Simulation summary

Mo$_{15}$S$_{19}$ (space group P6$_{3}$/m), Mo 3d core electrons, reference: molybdenum, in space group 229 by r²SCAN -> binding energy from the Fermi level 227.43 eV, binding energy shift -0.47 eV, initial state part of the shift -0.34 eV, screening part of the shift -0.13 eV